Crystal  Symmetry  Case  Functional  Remark  Result
trigonal TlMgGaCl6  P312  -  vdW-DF2  -  formation energy from the elements -1.56 eV/atom
SrCaHf2O6  Imm2  -  DFT (LDA)  -  computed direct gap Eg,dir 4.057 eV
orthorhombic TaS2F  Imma  -  DFT-r2SCAN  -  formation energy from the elements -1.47 eV/atom
NbRu5  Cmmm  -  SevenNet-l3i5 (machine-learned potential)  -  ΘD (elastic) 307.3 K
monoclinic Sc5Pd  C2/m  -  DFT-PBEsol  -  formation energy from the elements -0.27 eV/atom
orthorhombic RbKPdBr4  Pmmm  -  DFT-r2SCAN  without LO-TO splitting  top zone-centre optical mode 245 1/cm
tetragonal ZnGa2SnN4  I-4  -  DFT-PBEsol  -  hole effective mass mh* harmonically averaged over directions 0.229 m₀; arithmetic mean of the Voigt and Reuss shear moduli 84.59 GPa; modulus of elasticity (Hill average) 217.4 GPa; C11 235.0 GPa; C12 138.1 GPa
rhombohedral InGa4P3Sb2  R3m  cell parameters taken from InGa4As3Sb2  DFT-r2SCAN  without LO-TO splitting  top zone-centre optical mode 335 1/cm
tetragonal BeGaAlTe4  I-4  -0.8% isotropic strain within the (001) plane  PET-MAD-S 1.6+D3(BJ) (machine-learned potential)  without LO-TO splitting  top zone-centre optical mode 455 1/cm
orthorhombic SrYAgSe3  Cmcm  cell parameters taken from SrLaAgSe3  DFT-HSE06  -  computed direct gap Eg,dir 2.514 eV
orthorhombic YRuO3  Pnma  +1.6% isotropic strain within the (010) plane  DFT-PBEsol  -  d_max from Ru to its first coordination shell 2.082 Å; lattice strain Δd/d0 of the (010) planes -1.515 %
tetragonal Yb4Sb2O  I4/mmm  -  MACE-MPA-0 (machine-learned potential)  -  lowest optical phonon frequency at Γ (imaginary shown as negative) 64.20 1/cm
BaCdGa3  F222  -  DFT (LDA)  -  V/N 22.2 Å^3/atom
monoclinic CaGe3S4  Pm  -2.4% isotropic strain within the (010) plane  r2SCANh  -  computed band-gap energy 0.95 eV
Rb2LuGaBrCl5  P1  -  DFT-r2SCAN  -  bulk modulus B0 18 GPa
monoclinic Sc2Se3  C2/m  -  DFT-HSE06  -  V/N 24.3 Å^3/atom
tetragonal CsAuS2  P4/mbm  cell parameters taken from RbAuS2  DFT-r2SCAN  -  mean NN distance 2.638 Å; average of the 14 shortest interatomic distances from the Cs site 3.609 Å
tetragonal Ti4IrAu  P4/mmm  -  WC  doubtful: it includes the strain energy of another functional's geometry  formation energy from the elements -0.53 eV/atom
MoMnIrNi  Pmmm  -  DFT-PBEsol  doubtful; without LO-TO splitting  top zone-centre optical mode 246 1/cm
BaSrMg4Ag6  P6/mmm  +1.5% biaxial strain in the (10-10) plane  PET-OMAD-S (machine-learned potential)  -  elastic strain energy 2.370 meV per atom; mean in-plane stress (negative in compression) 1.116 GPa
tetragonal Hf2VAu  P4/mmm  -  DFT-r2SCAN  -  formation energy from the elements -0.24 eV/atom
tetragonal MgBeZn2O4  I-42m  -  DFT-r2SCAN  -  hole effective mass mh* harmonically averaged over directions 0.930 m₀
FePtF6  R-3  -  DFT-r2SCAN  -  electronic DOS in a window of about ±0.2 eV centered on the Fermi energy 0.292 states/eV per atom; spin polarisation in the vicinity of the Fermi level -100 %; largest local spin magnetic moment μ_spin 3.939 μB
triclinic Ta5Mo  P-1  -  DFT (LDA)  -  electronic DOS in a window of about ±0.4 eV centered on the Fermi energy 1.106 states/eV per atom